Within r²SCAN+rVV10 shifted to the HSE06 gap, WZ indium monophosphide is found to have a theoretical blueshift of the absorption onset from the bandgap of 0.09 eV, a direct absorption edge (α = 10 μm⁻¹) of 2.96 eV, an optical absorption coefficient for vertical transitions at a wavelength of 589 nm of 4.3 per μm and a maximum theoretical PV efficiency for a 0.5-micrometer-thick absorber (direct absorption only) of 29.0 %.

Na₆MnTe₄ (P6₃mc) was studied in r²SCAN+rVV10 shifted to the HSE06 gap, where its theoretical blueshift of the absorption onset from the bandgap equals 0.10 eV, its direct absorption edge (α = 10 μm⁻¹) equals 3.31 eV, its optical absorption coefficient for vertical transitions at a wavelength of 589 nm equals 0.00 per μm and its maximum theoretical PV efficiency for a 0.5-micrometer-thick absorber (direct absorption only) equals 8.9 %.